Computed values

When an O atom (bonded to 2 In and 2 Ga; 3.18 Å from the defect) at an O vacancy holding one H (charge -1; as H on metal; the missing O was bonded to 2 In and 1 Zn; nearest metals In at 2.0 Å, In at 2.1 Å, Zn at 2.7 Å, Zn at 3.5 Å and In at 3.6 Å) in amorphous InGaZnO4 of low density (5.53 g/cm³) is calculated with HSE06 on r2SCAN geometries (remark: such values missed their lab check; a learned potential made the glass; it may ionize in a larger cell; metals trap two of the electrons, and in HSE06 such forms are almost never as stable as charge +1), the ¹⁷O C_Q is 1.76 MHz.